| Formula | Symmetry | Theory | Remark | Energy relative to the P4mm structure [meV/atom] |
|---|---|---|---|---|
| AgIn | No. 166 | SCAN | doubtful: it includes the strain energy of another functional's geometry | -2.46 |
| SrTiO3 (strontium titanium oxide) | No. 160 | r²SCAN | doubtful: it includes the strain energy of another functional's geometry | -0.460 |